DFT results

PET-OMat-S (machine-learned potential) predicts that Sn₅S₂Te₃ in Cm has a bulk modulus of 31 GPa.